Calculated properties

Within HSE06, a P_Te center in t-tellurium is found to have a nearest-neighbour P–Te distance, charge state -1 of 2.49 angstrom and a displacement of P from the lattice site in charge state -1 of 0.06 angstrom.